Computed values

clean silicon (001) 2×1 surface under an equibiaxial in-plane strain of +1.5%, reaction Ga (adatom) + Si (top layer) → Ga (top layer) + Si (adatom) (an adatom's exchange into the top layer), lateral cell area of 2.44 nm² / RPBE//r²SCAN+rVV10 (remark: not checked against measurements; a bare dimer is flat rather than buckled in some state; on this stretched face a flat dimer may be lower) / reaction energy 0.55 eV / best-site reaction energy to the product, among the sites sampled 0.23 eV
second transition state in the aqueous oxidation of the Si-H bond of Si(GeH3)2(OH)-H (a cluster model of SiGe) by H2O2, 3 further explicit waters, etchant at 1 mol/L, multistep oxidation; at this point: H-O forms, Si-H breaks, O-O breaks and H transfer / ωB97M-V/SMD//B3LYP-D4 / Wiberg bond order (WBO) of the silicon–hydrogen bond to the leaving group 0.68 / central Si atomic charge (IAO) 0.98 e / IAO charge on the leaving H -0.15 e